DFT results

| Compound | Symmetry | System | Theory | Theoretical lowest direct bandgap [eV] | experiment |
|---|---|---|---|---|---|
| cubic rubidium palladium hydride (Rb₂PdH₆) | Fm-3m | under 3 GPa pressure | HSE06 | 4.315 | - |
| tetragonal AgAlGeSe₄ | I-4 | - | HSE06 | 2.512 | - |
| MgLa2TiO6 | C2/m | - | HSE06 | 4.999 | - |
| In4GaAsSb4 | Imm2 | at 1.5 GPa | PBE0 | 0.900 | - |
| Na2TaNbO6 | Imm2 | - | HSE06 | 3.599 | - |
| CdSO4 | Cmcm | on the lattice of CaSO4 | HSE06 | 5.307 | - |
| Be2Si2N3Sb | C2 | - | optPBE-vdW | 1.929 | - |
| SnGe4Si | P3m1 | - | mTASK | 0.175 | - |
| rhombohedral Zr₃S₂Se₄ | R3 | under 1 GPa pressure | r2SCAN+rVV10 | 1.375 | - |
| 3C-silicon carbide | F-43m | - | MGGAC | 5.375 | smallest direct gap 6.0 eV (cubic, 300 K) |
| tetragonal ordered KNa₀.₅Li₀.₅Se | P-4m2 | - | LC-ωPBE | 8.171 | - |
| RbLiO2 | P63/mmc | - | CAM-B3LYP | 6.466 | - |